r2SCAN run on KHfO(AsO4) (C2/c) finished: As 4p electron count per atom (filled states) = 1.2, normalized first moment of the occupied As 4p projected density of states about the VBM = -5.25 eV, O 2p electron count per atom (filled states) = 5.0, normalized first moment of the occupied O 2p projected density of states about the VBM = -2.48 eV